Task: estimate the RPBE result for substitutional Mn on the Si site at the (112)[11̄0] symmetric tilt grain boundary of C11b MoSi₂ (solute coverage 1.22 atoms/nm²) (remark: not checked against measurements).
Answer: segregation energy at the most favourable site relative to the corresponding bulk MoSi₂ site, negative if bound -0.74 eV